DFT results

We ran r²SCAN on B2 ScRh and found that its density ρ is 7.425 g cm⁻³, its mean nearest-neighbour distance is 2.780 Å, its a is 3.210 Å and its average nearest-neighbor distance at the 8-coordinate Sc site is 2.780 Å. In experiments on it, a = 3.204 Å (CsCl type).

We ran GGA-PBEsol on ordered MgS<sub>0.8</sub>Te<sub>0.2</sub> in I-4m2 and found that its density ρ is 2.568 g cm⁻³, its mean nearest-neighbour distance is 2.489 Å, its a is 4.134 Å, its lattice constant c is 28.56 Å and its average nearest-neighbor distance at the 4-coordinate Mg site is 2.516 Å.